Simulation summary

Crystal, Space group, Theory, Result
AgCo, "P-6m2, No. 187", SevenNet-l3i5 (machine-learned potential), C44 33.92 GPa
NdO2STi, "P4/mmm, No. 123", MACE-MPA-0 (machine-learned potential), C44 22.73 GPa; Hill-averaged Poisson ratio 0.356; longitudinal acoustic velocity (polycrystalline average) 6.046 km s⁻¹; polycrystalline transverse sound velocity 2.861 km s⁻¹; Debye temperature from elastic constants 387.7 K